Simulation summary

r2SCAN+rVV10 run on AlMe2(OiPr) adsorbed on fluorinated wurtzite ZnO(10-10), with 11.9 F per nm², molecularly adsorbed at 0.75 per nm² (remark: not checked against measurements; counts from the monomer, though the vapour can be largely dimers; the surface is metastable, as it has a lower form; at best metastable, as a reacted form is lower in r2SCAN+rVV10; a bond of the surface opens) finished: adsorption energy (negative if bound) = -2.67 eV
harmonic transition-state theory on r2SCAN+rVV10//rev-vdW-DF2 run on dissociation of adsorbed cyclo[CH(SiH₃)CHCHCHCH] into adsorbed Cp and SiH₃ on the Si-terminated TiSi(210) surface (lattice parameters b < c < a) (remark: the same calculation in rev-vdW-DF2 missed its lab check on barriers) finished: log10(k1/s⁻¹), forward step, T = 200 °C = 8.9, log10(k1/s⁻¹), forward step, T = 300 °C = 9.7, log10(k1/s⁻¹), forward step, T = 400 °C = 10.3, log10 of the site-normalized backward rate constant in s⁻¹ at unit coverages, 300 °C = 4.3, log10 of the reactive sticking coefficient at 300 °C = 0.0
HSE06 hybrid DFT run on zinc-blende Si₀.₅Ge₀.₅, (Va_Si + Hᵢ) complex, an ordered alloy, charge -1, spin 1, about C3v symmetry, nucleus: Si with 4 Ge at 2.40 to 2.43 Å, 2.43 Å from the atom with the most spin, mean of 6 alike (remark: the isotropic part lacks core polarization) finished: isotropic hyperfine constant a(²⁹Si) = -14.2 MHz, axial spin-dipolar term b of the ²⁹Si A-tensor (A∥ = a_iso + 2b) = -3.04 MHz
ωB97M-V//ωB97X-D3(BJ) run on gaseous Sn(NEtMe)4, name: tetrakis(ethylmethylamido)tin finished: contribution of tin 5p atomic orbitals to the molecular orbital holding the excess electron in the relaxed anion = 30 %, contribution of nitrogen 2p atomic orbitals to the molecular orbital holding the excess electron in the relaxed anion = 30 %, contribution of tin 5s atomic orbitals to the molecular orbital holding the excess electron in the relaxed anion = 20 %, contribution of nitrogen 2s atomic orbitals to the molecular orbital holding the excess electron in the relaxed anion = 6 %, contribution of carbon 2p atomic orbitals to the molecular orbital holding the excess electron in the relaxed anion = 5 %, contribution of hydrogen 1s atomic orbitals to the molecular orbital holding the excess electron in the relaxed anion = 5 %
r2SCAN meta-GGA run on amorphous In2O3, In atom (bonded to 6 O; 2.51 Å from the defect) at interstitial H (charge -1; as a hydroxyl; nearest metals In at 2.4 Å, In at 2.5 Å, In at 2.6 Å, In at 2.8 Å and In at 3.1 Å) (remark: such values missed their lab check, which had only other elements; a learned potential made the glass; the structure isn't a minimum in HSE06; metals trap two of the electrons, and in HSE06 such forms are almost never as stable as charge +1; includes a lasting rearrangement of the glass) finished: ¹¹⁵In nuclear quadrupole coupling constant (C_Q) = 200 MHz, asymmetry ηQ of the quadrupole coupling tensor = 0.59
DFT (PBEsol) run on B segregated at the fcc Rh Σ5 (210)[001] symmetric tilt GB, solute coverage of 1.24 nm⁻² (remark: the same calculation in r2SCAN missed its lab check) finished: ΔE_seg of the lowest-energy segregation site vs. the most stable bulk Rh site (negative = favourable) = -1.27 eV
ωB97X-D3(BJ) run on gaseous Fe(CO)3(NCMe)⁺, quartet, cation of: (acetonitrile)tricarbonyliron (remark: a ground state's spin is unsure) finished: Fe–C distance (center to ligand) = 2.011 angstrom, r(Fe-N) = 2.031 angstrom, C–Fe–C valence angle = 109 degrees, angle C-Fe-N = 110 degrees
r2SCAN meta-GGA run on wolfram in Im3̄m, unsupported Ø 0.47 nm nanowire with [111] axial orientation, made, 3 atoms per period (remark: not checked against measurements; magnetic here, unlike the bulk, perhaps spuriously) finished: excess energy with respect to bulk at 0 K = 3.181 eV atom⁻¹, excess energy per unit nominal surface area at 0 K = 3.76 J/m^2
r2SCAN on HSE06 geometries run on baddeleyite-type hafnium(IV) oxide, Hᵢ defect, charge 0, spin 1/2, about C1 symmetry, nucleus: O with 3 Hf at 2.04 to 2.14 Å and 1 H at 2.20 Å, 2.2 Å from the atom with the most spin (remark: this charge is never the stable one; the sign means little, as η is near 1) finished: oxygen-17 quadrupole coupling constant (QCC) = -0.56 MHz
LDA on r2SCAN geometries run on hafnium diboride in P6/mmm, γ-line for a rigid shift of 1/3[112̄0] on the (0001) plane, glide plane in the 1.74 Å interlayer gap (remark: not checked against measurements) finished: unstable stacking-fault energy, also relaxed sideways = 3308 mJ/m²
r2SCAN+rVV10 run on Si(001)-2×1 surface without adsorbates, gain peak (mostly the Si-H stretch of SiH bonded to C and two Si) in the infrared difference spectrum (after less before, reacting groups only, field normal to the surface, 20 cm-1 line width) of the step SiH4(g) → SiH3* + H* (at the two atoms of one dimer (bare Si and bare C)), in-plane cell area of 2.4 nm² (remark: not checked against measurements; this method's intensities are noisy on Si and Ge, and weak ones by twofold or more; the structure has an imaginary mode, so may not be a minimum; the product may have lower forms) finished: IR band strength gained per cell, quoted for a single line with the same peak height = 14 km/mol
r2SCAN on r2SCAN+rVV10 geometries run on β-Si₃N₄(101̄0) termination carrying 4.5 NH₂ + 4.5 NH per nm², Hf atom (in Cl3Hf; bonded to 3 Cl, and to 2 N of the surface) of the adsorbed product of the step N-H* + HfCl4 → N-HfCl3* + HCl, 0.76 nm⁻² coverage (remark: the product may have lower forms) finished: Bader charge on Hf in the ground state = 2.40 e
RPBE on rescaled r2SCAN geometries run on CoAl in Pm-3m, F trapped at a vacancy of Al (remark: not checked against measurements; run without spin, though r2SCAN would give the crystal moments; run without spin, though it lies lower with spin) finished: log₁₀(N_vac/N_host) for a trapped F fraction of 0.5 at T = 100 °C = -34.7, log₁₀(N_vac/N_host) for a trapped F fraction of 0.5 at T = 400 °C = -19.9, log₁₀(N_vac/N_host) for a trapped F fraction of 0.5 at T = 800 °C = -13.1
r2SCAN+rVV10 run on InN(0001) with H background coverage around the reaction site, reaction NH3(g) + CH3* → NH2* + CH4(g) (exchange with a surface group; the molecule's H atom bonds to the surface group's C atom, and the rest of the molecule stays on the surface) at a surface In atom, θ_H = 0.75 ML, neighbouring In site occupied by H, cell area 1.30 nm² finished: Bader charge of the reacting In atom at the transition state = 1.55 e, Bader charge of the reacting C atom at the transition state = -0.41 e, Bader charge of the reacting N atom at the transition state = -1.22 e, Bader charge of the reacting H atom at the transition state = 0.35 e
r2SCAN meta-GGA run on AlMo₃ in Pm3̄n, Fᵢ defect finished: point-defect relaxation volume from a 216-site supercell calculation = 12.5 Å^3, shortest defect–Al distance = 1.75 angstrom, Bader charge on the F point-defect atom = -0.93 e
r2SCAN with HSE06 band edges run on anatase titanium(IV) oxide in I4₁/amd, Y_Ti defect, optimal growth conditions for doping, Y at -8.46 eV and Ti at -7.8 eV on a chemical-potential scale where the pure elements are 0 (remark: not checked against measurements) finished: defect formation energy of the -1 charge state for EF at the valence band edge = 3.90 eV, defect formation energy at mid-gap = 2.08 eV
r2SCAN+rVV10 run on β-ZrF₄(100) bearing one additional ZrF₄ unit, reaction Zr(C2H5)3* + F* → ZrF(C2H5)3(g) at the added Zr atom (originally bonded to 6 F), surface area of 1.54 nm² per cell (remark: not checked against measurements) finished: energy to desorb the etch product = 1.91 eV
ωB97M-V//ωB97X-D3(BJ) run on reactant complex of the gas-phase reaction Si(CH3)3(N(CH3)2) + HOSiH2OSiH2OH → Si(CH3)3(OSiH2OSiH2OH) + HN(CH3)2, singlet; second reactant: a molecular model of a pair of neighbouring silanols; surface modeled: silica (remark: not checked against measurements) finished: ΔH_298 with respect to the isolated reactants = -48.4 kJ/mol
PBEsol + harmonic transition-state theory on rescaled r2SCAN geometries and vibrations run on trimolybdenum silicide in Pm3̄n, diffusion of interstitial F, F₂ atmosphere at 1 bar, treated as a dilute solid solution with no compound precipitation (remark: not checked against measurements) finished: log₁₀[Φ/(atoms m⁻¹ s⁻¹)] at 100 °C = -14.5, log₁₀[Φ/(atoms m⁻¹ s⁻¹)] at 400 °C = 0.0, log₁₀[Φ/(atoms m⁻¹ s⁻¹)] at 800 °C = 6.7
rev-vdW-DF2//r2SCAN+rVV10 run on α-quartz SiO₂(0001) with a geminal silanol density of 9.7 nm⁻², after 3.5 nm⁻² of surface OH was swapped for Cl, surface area of 1.44 nm² per cell finished: ΔE_vac vs. the unmodified surface (referenced to the potential deep in the slab) = 0.11 eV
RPBE//rev-vdW-DF2 run on the reaction cyclo[C(CH3)(SiCl2)CHCHCHCH]* → cyclo[C(CH3)(SiCl)CHCHCHCH]* + Cl* on Si-terminated PtSi(011) (axes b < a < c) finished: barrier height from the adsorbed reactant to the transition state = 0.26 eV
PBEsol + harmonic transition-state theory on rescaled r2SCAN geometries and vibrations run on iridium in Fm3̄m, diffusion of interstitial B, P_B₂H₆ = P_H₂ = 1 bar, hypothetical dilute solution with compound formation suppressed (remark: the same calculation in r2SCAN missed its lab check on diffusivities; beyond the dilute limit, so only a formal value) finished: log₁₀[Φ/(atoms m⁻¹ s⁻¹)] at 800 °C = 12.1
RPBE on r2SCAN+rVV10 geometries run on isolated Al atom on suspended defect-free graphene, strained 2% biaxially in tension (remark: the same calculation in r2SCAN+rVV10 missed its lab check; may not be converged) finished: E_sheet + E_free atom − E_sheet+atom at the most stable site = 0.82 eV, transition-state energy relative to the isolated atom, for passage through the sheet = 7.50 eV
rev-vdW-DF2 on r2SCAN+rVV10 geometries run on CH₂-bridged OSG (SiCOH) with CH₂ at 25% of the bridging sites (modeled as Si₃₂C₁₆O₄₈H₃₂), reaction Si-C + H2O → Si-OH + H-C of one molecule with one Si-C bond, for one 1.87 Å Si–C bond selected for low product energy, attacked Si coordinated by 2 O and 2 C, leaving C by 2 H and 2 Si, at 107°, 111° and 116° to the breaking bond (remark: not checked against measurements; the glass is a bond-switching model) finished: pre-reaction complex (PRC) formation energy from the free gas molecule and the empty glass host = -0.49 eV